1. transition state of the gas-phase protolysis Rh(EtCp)(CO)2 + HCOOH → Rh(HCOO)(CO)2 + EtCpH, singlet path; EtCpH: 1-ethylcyclopentadiene: ωB97X-D3(BJ) Rh-C distance (breaking bond) 2.34 Å, Rh-C Mayer bond order (breaking bond) 0.80, H-O distance (breaking bond) 1.21 Å, H-O Mayer bond order (breaking bond) 0.48, Rh-O distance (forming bond) 2.12 Å, Rh-O Mayer bond order (forming bond) 0.33